DFT results

Within r²SCAN+rVV10, the etch step *In + *OH + HF(g) + NH3(g) → *In-F + H2O(g) + NH3(g) (HF turning OH into H2O, with NH3 as the proton's relay) on cubic bixbyite In2O3(111) with a hydroxylated surface of 3.4 bridging OH/nm² (1.78 nm² surface cell) (remark: not checked against measurements) is found to have a co-adsorption energy of both molecules before reaction (negative if bound) of -2.01 eV, a reaction energy (from the separated reactants to the separated products) of 0.04 eV, a reaction energy (from the separated reactants to the separated products, at the best site found) of -0.41 eV and a reaction energy (from the separated reactants to the adsorbed products, before desorption) of -1.82 eV.
The etch step (*N)2(*NH)Si(NH2) + HF(g) + H2O(g) → (*N)(*NH)SiF(NH2) + *NH + H2O(g) (HF breaking the Si-N back bond (to *N), with H2O as the proton's relay) on amorphous Si3N4 with 4.3 NH2 and 4.3 NH per nm² (at the Si that starts bonded to N at 1.71, N at 1.71, N at 1.81 and N at 1.85 Å, whose 1.81 Å bond breaks, 1.16 nm² cell) was studied in rev-vdW-DF2//r²SCAN+rVV10 (remark: not checked against measurements; one patch of a glass that a learned potential made; one site of one small amorphous model; the surface is metastable, as it has a lower form), where its co-adsorption energy of both molecules before reaction (negative if bound) equals -1.68 eV and its reaction energy (from the separated reactants to the separated products, at the best site found) equals -1.92 eV.
The etch step (*O)SiF3 + HF(g) + NH3(g) → *OH + NH3(g) + SiF4(g) (HF breaking the last Si-O back bond, with NH3 as the proton's relay; once the site has reacted with 2 HF) on amorphous SiO2 with a free OH density of 1.4 nm⁻² (reacting Si initially has nearest neighbors F at 1.56, 1.57 and 1.58 Å and O at 1.59 Å and loses its bond to the one at 1.59 Å, 1.45 nm² cell) was studied in RPBE//r²SCAN+rVV10 (remark: not checked against measurements; one patch of a glass that a learned potential made; one site of one small amorphous model; the surface is metastable, as it has a lower form), where its co-adsorption energy of both molecules before reaction (negative if bound) equals -0.73 eV and its reaction energy (from the separated reactants to the separated products) equals -0.35 eV.
The etch step (*Ge)2(*GeH)Ge(SH) + H2O(g) + H2O(g) → (*Ge)2Ge(OH)(SH) + *GeH2 + H2O(g) (H2O breaking the Ge-Ge dimer bond, with a second H2O as the proton's relay) on SH/H-terminated Ge(100)-(2×1), one SH and one H per dimer, with the SH groups all on one side of the row (site Ge coordinated initially by S (2.26 Å) plus Ge (2.45, 2.46, 2.50 Å), 1.28 nm² surface cell) was studied in r²SCAN+rVV10 (remark: not checked against measurements), where its co-adsorption energy of both molecules before reaction (negative if bound) equals -1.07 eV, its reaction energy (from the separated reactants to the separated products) equals -0.06 eV, its reaction energy (from the separated reactants to the adsorbed products, before desorption) equals -0.45 eV and its desorption energy of the gaseous product equals 0.39 eV.
Within rev-vdW-DF2//r²SCAN+rVV10, the etch step *Ga + *NH + HF(g) + H2O(g) → *Ga-F + *NH-H + H2O(g) (HF splitting its H-F bond over Ga and NH, with H2O as the proton's relay) on GaN(10-10), with one NH2 on each top Ga and one H on each top N (0.99 nm² cell) (remark: not checked against measurements) is found to have a co-adsorption energy of both molecules before reaction (negative if bound) of -1.44 eV, a reaction energy (from the separated reactants to the separated products) of 1.61 eV, a reaction energy (from the separated reactants to the separated products, at the best site found) of 0.88 eV and a reaction energy (from the separated reactants to the adsorbed products, before desorption) of 0.77 eV.